First-principles data

Compound, Space group, Case, Functional, Remark, Result
tetragonal KNaCdSnS4(1 0 0) surface, I-4, 13.9 Å thick layer, HSE06, -, mean nearest-neighbour distance 2.556 Å; slab thickness between the outermost nuclei 13.07 Å; smallest interatomic separation 2.311 Å
tetragonal Pb3Sn2SeTe4(1 1 0) surface, I4/mmm, 9.5 Å thick layer, HSE06, -, CBM depth below vacuum 3.66 eV
Sn2Ge2Si3C, Pm, -, SG4, doubtful: it includes the strain energy of another functional's geometry, enthalpy of formation 0.35 eV/atom
tetragonal Bi7SbO4S8, I4mm, -, HSE06+D3(BJ), doubtful: it includes the strain energy of another functional's geometry, "energy of mixing ΔE_mix (reference states: Bi2OS2 and Sb2OS2, both in space group P4/nmm) -2.823 meV atom⁻¹"
tetragonal TiTaCu(1 0 0) surface, P4/nmm, 8.0 Å thick layer, optB88-vdW, -, calculated bandgap 0.00 eV
tetragonal MgPd4Zn3, P4/mmm, "substitutional Pb on the Mg site (Pb_Mg), dopant: Pb, 12.5%", r²SCAN+SOC, -, density of states within about 0.4 eV of the Fermi energy 0.242 states/eV per atom
orthorhombic TiPtGe2(0 1 0) surface, Pmc21, 12.9 Å thick layer, r2SCAN, -, mean nearest-neighbour distance 2.529 Å; slab thickness between the outermost nuclei 11.15 Å; smallest interatomic separation 2.446 Å
tetragonal NaAg2AsO4, I-42m, "substitutional Bi on the As site (Bi_As), 1-in-4 replacement", mTASK, -, calculated largest spacing between adjacent energy levels near the Fermi level 1.142 eV; calculated E_gap (HOMO-LUMO) 1.142 eV
orthorhombic Pb3CdSSe3, Imm2, "free-standing 2D crystal, 2L", HLE17, doubtful, IP 5.74 eV
tetragonal HfZrO4, I41/a, "neutral Zr vacancy defect (Vac_Zr), 24-atom host supercell", PBEsol, "doubtful: the moment doesn't fit the electron count, so bands are partly filled on this k-mesh", cell spin magnetic moment 2.601 μ_B; maximum site-projected spin moment 0.585 μ_B
monoclinic La3LuO6, Cm, -, HSE06, -, average distance from Lu to its 7 nearest neighbors 2.444 Å; average distance from La to its 7 nearest neighbors 2.506 Å
YHf5N6, C2/m, "(010) surface, 14.5 Å film", PBEsol, doubtful, density of states within about 0.2 eV of the Fermi energy 0.377 states/eV per atom
monoclinic Sr3SeTeS, C2/m, -, HSE06, -, mean atomic volume 31.9 Å3/atom
ScZr4, C2/m, "neutral H interstitial, 30-atom cell, Sc-rich", HSE06, doubtful: it includes the strain energy of another functional's geometry, ΔEf -0.86 eV
tetragonal Pd3Sn, I4/mmm, "neutral Sn vacancy defect (Vac_Sn), 32-site supercell, μ_Pd at the Pd-rich limit", PBEsol, -, ΔEf 1.31 eV
monoclinic MgPb2SnSe4(0 1 0) surface, C2/m, 10.4 Å thick layer, PBEsol, -, CBM depth below vacuum 4.24 eV
orthorhombic Cu2GeS3, Imm2, "substitutional Mg on the Cu site (Mg_Cu), 1-in-10 replacement", HSE06, -, density of states within about 0.4 eV of the Fermi energy 0.090 states/eV per atom
tetragonal W2Mo5(1 0 1) surface, I4/mmm, 9.3 Å thick layer, rVV10, doubtful, density of states within about 0.2 eV of the Fermi energy 0.828 states/eV per atom
GeSi4C4Sn, Cm, "Ga substituting for Ge, 1 in 5", r²SCAN+SOC, doubtful: it includes the strain energy of another functional's geometry, substitution energy E_sub -0.26 eV
tetragonal Nb2TiMoC4, I-4m2, -, HISS, -, density of states within about 0.4 eV of the Fermi energy 0.319 states/eV per atom
L21 Co2MnGa, -, "substitutional Cd on the Mn site (Cd_Mn), 1-in-8 replacement", r2SCAN, -, "lattice parameter along the a axis 5.724 Å; doped-site bond distance d_avg, averaged over the 8 nearest neighbours 2.516 Å; ΔV/V (per-atom volumes) 2.490 %"
ScRhAu2, P4/mmm, "Mg substituting for Sc, 1 in 8", r2SCAN, -, substitution energy E_sub 1.15 eV
monoclinic Ba2YB2O6Cl, P21/m, "neutral O vacancy defect (Vac_O) (site 2 of 4), 48-site supercell, all Δμ = 0 relative to the elemental phases", HSE06, doubtful: it includes the strain energy of another functional's geometry, ΔEf 6.48 eV
rhombohedral HgZn3Se2Te2, R3m, "substitutional Cd on the Zn site (Cd_Zn) (site 2 of 3), 1-in-12 replacement", r2SCAN, -, calculated E_gap (HOMO-LUMO) 0.061 eV
tetragonal Y4RuNi3(1 1 0) surface, P4/mmm, 11.8 Å thick layer, SOGGA, -, WF 3.36 eV
rhombohedral CoPt2Al4(0001) surface, R-3m, 13.5 Å thick layer, r²SCAN+SOC, "doubtful: the average over energy may be far from the value at the Fermi level itself, and can even change the other way", density of states within about 0.2 eV of the Fermi energy 0.154 states/eV per atom
AgPt3Au4Al8, P1, -, PET-OMat-S (machine-learned potential), -, mean atomic volume 17.0 Å3/atom
ZnSnSi2O7, C2/c, "neutral Zn-on-Sn antisite, 44-atom cell", r²SCAN+D3(BJ)-ATM, -, cell spin magnetic moment 2 μ_B; maximum site-projected spin moment 0.234 μ_B
orthorhombic CoB(1 1 0) surface, Pnma, 7.8 Å thick layer, PBEsol, -, density of states within about 0.2 eV of the Fermi energy 0.560 states/eV per atom
Hf4NbC5, I4/m, "(100) surface, 7.2 Å film", r2SCAN, -, WF 3.22 eV
tetragonal Y5InGa2, I4/mcm, -, r²SCAN+D3(BJ)-ATM, -, density of states within about 0.4 eV of the Fermi energy 0.825 states/eV per atom
monoclinic Pb6S5Te, P2/m, -, MACE-MPA-0 (machine-learned potential), -, K0 46 GPa